According to LDA, CuNiAl₂ [P4/mmm, #123] (remark: doubtful: it includes the strain energy of another functional's geometry) has an enthalpy of mixing ΔH_mix from the Pm3̄m end members NiAl and CuAl of -35.66 meV per atom.